Simulation summary

hexagonal TaN (tantalum nitride) in P-6m2, C at a vacancy trap on the N sublattice, C adjacent to 6 Ta, counting the cost of creating the vacancy, diamond as C source, pure N as sink for the removed atom; PBEsol on rescaled r2SCAN geometries (remark: not checked against measurements); dissolution energy neglecting zero-point vibrations: 1.64 eV
cubic Co-Al compound CoAl in Pm-3m, S at a vacancy trap on the Al sublattice, 8 Co and 6 Al around S, counting Al vacancy formation relative to pure Al, S supplied by H2S with loss of H2; r2SCAN+rVV10 on rescaled r2SCAN geometries (remark: not checked against measurements; run without spin, though r2SCAN would give the crystal moments); dissolution energy neglecting zero-point vibrations: 3.34 eV; solution energy E_sol with r²SCAN ZPE: 3.23 eV
hydrogenated amorphous carbon (a-C:H) with 36% H (modelled as C96H54), one N2 molecule, at one cell's lowest site, centred 2.67 Å from the nearest atom of the undisturbed glass, closest contact N to H 2.53 Å; r2SCAN+rVV10 (remark: not checked against measurements; the glass is a bond-switching model; for the intact gas, which may also react with the glass); dissolution energy (referenced to the free gas, negative if favorable): -0.33 eV; zero-point correction to the dissolution energy: 0.03 eV
non-crystalline Si3N4, one N2 molecule, most favorable site in one cell, center to nearest glass atom 2.61 Å before insertion, shortest contact after insertion 2.21 Å for N–Si; PBE0-D3(BJ) on r2SCAN+rVV10 geometries (remark: not checked against measurements; a learned potential made the glass; for the intact gas, which may also react with the glass); dissolution energy (referenced to the free gas, negative if favorable): 0.55 eV